Computed values

[r2SCAN] orthorhombic Ni4GaGe (Pmc2_1, no. 26): width of the energy range where the principal components of Re ε differ in sign = 0.00 eV, avg. Im ε_inter for λ from 800 to 2500 nm = 54
[r2SCAN] cubic V6PtSi (Pm-3, no. 200): average volume per atom = 13.3 Å^3/atom
[r2SCAN] tetragonal Hf4Mn (I4/m, no. 87): ΔEf = 0.02 eV per atom
[r2SCAN] Ca3Ni4Al7 (C2/m): ΔEf = -0.41 eV per atom